First-principles data

| Formula | System | Method | Remark | Energy difference from the wurtzite phase, E − E_wurtzite [meV per formula unit] |
|---|---|---|---|---|
| ZB ZnO containing 4.17% lithium and 4.17% scandium (cation basis) | stress-free, Zn44Li2Sc2O48 SQS supercell, one configuration | HSE06 on r2SCAN+rVV10 geometries | not checked against measurements | 33.8 |
| strontium and germanium co-doped GaN, hexagonal BN-like polymorph with planarity enforced, 16.7% and 16.7% of cation sites respectively | stress-free, Ga32Sr8Ge8N48 SQS supercell, one configuration | HSE06 on r2SCAN+rVV10 geometries | not checked against measurements | 447.1 |
| rock salt Al0.75Sc0.25N with P on 4.17% of the anion sites | stress-free, Al36Sc12P2N46 SQS supercell, one configuration | DFT (LDA) | the same calculation in r2SCAN+rVV10 missed its lab check | 137.4 |
| planar-constrained hexagonal h-ZnO with 4.17% of the cations replaced by Co | stress-free, Zn46Co2O48 SQS supercell, one configuration | DFT (LDA) | not checked against measurements; a structure has almost no gap, so the k-mesh may be too coarse | 123.2 |
| rock salt Al0.67Sc0.33N with As on 4.17% of the anion sites | stress-free, one quasi-random Al32Sc16N46As2 cell | DFT (LDA) | the same calculation in r2SCAN+rVV10 missed its lab check | 102.8 |
| layered h-AlN (constrained flat) doped with 4.17 cat.% Zn and with O on 4.17% of the anion sites | stress-free, Al46Zn2N46O2 SQS supercell, one configuration | r2SCAN+rVV10 | not checked against measurements | 220.7 |
| lithium and titanium co-doped GaN, hexagonal BN-like polymorph with planarity enforced, 12.5% and 25% of cation sites respectively | stress-free, Ga30Ti12Li6N48 SQS supercell, one configuration | r2SCAN+rVV10 | not checked against measurements | 170.8 |
| lithium and tantalum co-doped GaN, hexagonal BN-like polymorph with planarity enforced, 8.33% and 8.33% of cation sites respectively | stress-free, Ga40Li4Ta4N48 SQS supercell, one configuration | DFT (LDA) | not checked against measurements | 254.3 |
| gallium and lanthanum co-doped AlN, hexagonal BN-like polymorph with planarity enforced, 4.17% and 4.17% of cation sites respectively | stress-free, Al44Ga2La2N48 SQS supercell, one configuration | DFT-PBEsol | not checked against measurements | 233.6 |
| zb-ZnS:Ca with Ca on 4.17% of cation sites | stress-free, Zn46Ca2S48 SQS supercell, one configuration | DFT-PBEsol | not checked against measurements | -3.1 |
| zinc and tungsten co-doped GaN, hexagonal BN-like polymorph with planarity enforced, 37.5% and 12.5% of cation sites respectively | stress-free, Ga24Zn18W6N48 SQS supercell, one configuration | DFT-r2SCAN | not checked against measurements; a structure has almost no gap, so the k-mesh may be too coarse; an electronic state is unsure | 225.9 |
| boron and lutetium co-doped AlN, hexagonal BN-like polymorph with planarity enforced, 16.7% and 16.7% of cation sites respectively | stress-free, Al32B8Lu8N48 SQS supercell, one configuration | DFT-PBEsol | not checked against measurements | 208.3 |